Simulation summary

Task: estimate the LDA result for anatase HfO$_{2}$ (I4$_{1}$/amd) (remark: doubtful: it includes the strain energy of another functional's geometry).
Answer: relative energy (fluorite-type polymorph taken as zero) 11.63 meV/atom

Task: estimate the PBE result for monoclinic ZrO2 (P21/c) (remark: doubtful: it includes the strain energy of another functional's geometry).
Answer: relative energy (fluorite-type polymorph taken as zero) -70.72 meV/atom